Simulation summary

| crystal | symmetry | case | functional | remark | result |
|---|---|---|---|---|---|
| As₂CuO₂Y₂Zn | P4̄m2 | neutral antisite Cu on the Y sublattice (CuY), 32 atoms per supercell | HSE06 | - | density of states within about 0.4 eV of the Fermi level 0.238 states/eV per atom |
| AgAuBaMg₂ | I4mm | K on the Ba site (KBa), sublattice concentration 1/5 | rev-vdW-DF2 | - | density of states within about 0.4 eV of the Fermi level 0.480 states/eV per atom |
| GeHf₃ | P1 | - | HSE03 | - | density of states within about 0.4 eV of the Fermi level 0.688 states/eV per atom |
| Cu₄NiPdSi₂ | Cmmm | - | SOGGA | - | density of states within about 0.4 eV of the Fermi level 0.354 states/eV per atom |
| CuNiO₂ | C2/m | - | PBEsol | doubtful: it relaxed to a cell whose proportions differ from the given one's by over 8% | density of states within about 0.4 eV of the Fermi level 0.506 states/eV per atom; spin polarisation near the Fermi level 67.68 %; largest spin moment on one atom 0.742 μB |
| AsMgPPd₅Y | P4mm | - | WC | - | density of states within about 0.4 eV of the Fermi level 0.292 states/eV per atom |
| BaCoGa2 | P21/m | - | PBEsol | - | density of states within about 0.4 eV of the Fermi level 0.754 states/eV per atom |
| CaGe₂PdPt | I4̄m2 | - | r2SCAN | - | density of states within about 0.4 eV of the Fermi level 0.476 states/eV per atom |
| Al₂Au₂LaZn | C2/m | Cd on the Au site (CdAu), sublattice concentration 1/8 | GAM | - | density of states within about 0.4 eV of the Fermi level 0.510 states/eV per atom |
| AsGe₃LaRh₆ | P6̄m2 | Pb on the Ge site (PbGe), sublattice concentration 1/9 | r2SCAN | - | density of states within about 0.4 eV of the Fermi level 0.388 states/eV per atom |
| 1T'-TaTe₂ | C2/m | Sn on the Te site (SnTe) (site 1 of 3), 8.33% Sn doping | HSE06+D3(BJ) | - | density of states within about 0.4 eV of the Fermi level 0.338 states/eV per atom |
| Ti3Cu2O | P4132 | Ni substituting for Cu, 1 in 8 | HSE06 | - | density of states within about 0.4 eV of the Fermi level 0.682 states/eV per atom |
| Ba5Al5Sn | P-6m2 | Cd substituting for Sn, 1 in 4 | HSEsol | - | density of states within about 0.4 eV of the Fermi level 0.381 states/eV per atom |
| Bi2Te3-type In₂Te₃ | R3̄m | Zr on the In site (ZrIn), sublattice concentration 1/14 | r2SCAN | - | density of states within about 0.4 eV of the Fermi level 0.241 states/eV per atom |
| InMg₄Pd₃ | P4/mmm | neutral antisite Mg on the In sublattice (MgIn), 32 atoms per supercell | SCAN | - | density of states within about 0.4 eV of the Fermi level 0.332 states/eV per atom |
| IrOTi₃ | Cmcm | Ru on the Ir site (RuIr), sublattice concentration 1/6 | HSE12+SOC | - | density of states within about 0.4 eV of the Fermi level 0.377 states/eV per atom |
| Al₂CuPd | P4/mmm | neutral Cu vacancy (VCu), 32 atoms per supercell | HSE06 | - | density of states within about 0.4 eV of the Fermi level 0.175 states/eV per atom |
| Mg₂Rh₂Si | P4/mbm | neutral interstitial C atom (Cᵢ), 40 atoms per supercell | r2SCAN | - | density of states within about 0.4 eV of the Fermi level 0.292 states/eV per atom |
| B₂TiW | Amm2 | neutral Ti vacancy (VTi), 28 atoms per supercell | mBEEF | - | density of states within about 0.4 eV of the Fermi level 0.299 states/eV per atom |
| As₂CaNi₂Y | P3̄m1 | Sb on the As site (SbAs), 5.56% Sb doping | r2SCAN | - | density of states within about 0.4 eV of the Fermi level 0.486 states/eV per atom |
| Ni3CuAl2 | P4/mmm | - | LDA | - | density of states within about 0.4 eV of the Fermi level 0.452 states/eV per atom |
| Ti₂V₅W₅ | P3m1 | Mn on the vanadium site (Mn_V) (next to 2 Ti, 3 V and 9 W), sublattice concentration 1/15 | WC | - | density of states within about 0.4 eV of the Fermi level 1.139 states/eV per atom |
| Fe₂GeLa₂Si | P4mm | Sn on the Si site (SnSi), sublattice concentration 1/4 | PBEsol | - | density of states within about 0.4 eV of the Fermi level 0.944 states/eV per atom |
| Al₇CdCo₂Cu₄Ru₂ | Imm2 | intermediate pair | PBEsol | - | density of states within about 0.4 eV of the Fermi level 0.344 states/eV per atom |